r²SCAN predicts that SnPtGdLi (F-43m) has a 5s orbital population per Sn atom (occupied states) of 1.3, an occupied Sn 5s band center relative to the valence band maximum of -7.85 eV, a 5p orbital population per Sn atom (occupied states) of 3.1 and an occupied Sn 5p band center relative to the valence band maximum of -2.72 eV.
r²SCAN gives IrInSc₂O₈ (Cmmm) a size of the spin moment per iridium atom with spin-orbit interaction included of 0.64 μ_B and a total spin magnetic moment with spin-orbit coupling of 1.77 μB per formula unit.
r²SCAN predicts that Pt₇La₃Si₄ (C2/m) has an ω_p of 2.73 eV, an RMS Fermi velocity of 4.11 ×10⁵ m/s, a ρ_0 × λ of 28.5 ×10⁻¹⁶ Ω m², a lowest Drude plasma frequency of 2.24 eV, a largest principal value of ω_p of 3.30 eV and a ρλ product along the best axis of 18.9 ×10⁻¹⁶ Ω m².
r²SCAN gives Ni₂La₂GeSi (P-6m2) a 5d orbital population per La atom (occupied states) of 2.1, a centre of gravity of the occupied La 5d states with respect to the Fermi energy of -2.23 eV, a 4f orbital population per La atom (occupied states) of 0.2, a centre of gravity of the occupied La 4f states with respect to the Fermi energy of -1.41 eV, a 3d orbital population per Ni atom (occupied states) of 8.9 and a centre of gravity of the occupied Ni 3d states with respect to the Fermi energy of -1.75 eV.
r2SCAN+rVV10 shifted to the HSE06 gap gives Tl2BaI4 (Cmmm) a static refractive index n(0) of 2.13, an electronic part of the relative permittivity (ε_el) of 4.55, a n at 589 nm of 2.27, a long-wavelength Δn of 0.054, a refractive-index anisotropy at 589 nm of 0.066 and a ν_d of 11.
r²SCAN predicts that Th₂C₃ (I-43d) has a Th 6d partial density of states at the Fermi level per eV per Th atom of 0.30, a Th 5f partial density of states at the Fermi level per eV per Th atom of 0.24 and a C 2p partial density of states at the Fermi level per eV per C atom of 0.22.
r²SCAN predicts that YLa₃ (Cmmm) has an avg. Bader vol. (La) of 36.9 Å3 and an avg. Bader vol. (Y) of 33.7 Å3.
r²SCAN gives SnPdLu (P-62m) a mean atomic volume of 21 Å³/atom.
r2SCAN+rVV10 predicts that Tl3USn2S6 (C2/m) has an electron mass parallel to the b-axis of 2.9 m0 and an electron effective mass along a of 3.2 m0.
r²SCAN predicts that Sn₂Pd₆Si (P-62m) has a bulk modulus B of 157 GPa.
r2SCAN+rVV10 gives AgTe₂Se₃ (I4/mmm) a lightness in the CIE L*a*b* color space of 89, a colour parameter a* of 1, a CIELAB b* (+ yellow, − blue) of -3 and a CIELAB chroma C* of 3.
r2SCAN+U gives VCa₂O₄ (Pbam) a c-axis electron effective mass of 3.9 m0 and an electron mass parallel to the b-axis of 22 m0.
r2SCAN+U+rVV10 gives CrP₅O₁₅ (Pc) a computed band gap E_g of 0.2 eV.
r²SCAN gives TaZr₄Hf₃N₈ (R-3m) a volume-specific absorption cross-section σ_abs/V of a small sphere in H₂O (400–700 nm) of 58 μm²/μm³ and a volume-specific absorption cross-section σ_abs/V of a small sphere in H₂O (700–1350 nm) of 0.68 μm²/μm³.
HSE06 predicts that YPbRbO₃ (P2₁/m) has a computed min. direct gap of 3.98 eV, a computed band gap in the presence of spin-orbit coupling of 3.83 eV and a computed lowest direct bandgap including spin-orbit interaction of 3.88 eV.
r²SCAN predicts that CuScGe (Pnma) has a Sc 3d partial density of states at the Fermi level per eV per Sc atom of 0.40, a Cu 3d partial density of states at the Fermi level per eV per Cu atom of 0.048, a Ge 4s partial density of states at the Fermi level per eV per Ge atom of 0.004 and a Ge 4p partial density of states at the Fermi level per eV per Ge atom of 0.077.